Simulation summary

Task: estimate the r²SCAN result for Si<sub>3</sub>N<sub>4</sub> (P31c) (α-Si<sub>3</sub>N<sub>4</sub>-type, shear plane (11-20), shear direction [0001], stress-free in all other components) (remark: the indices depend on the axes' setting, which may be turned 180° about c from the usual one).
Answer: interatomic distance of the most elongated Si-N neighbor pair at 31.5% applied shear strain 1.813 Å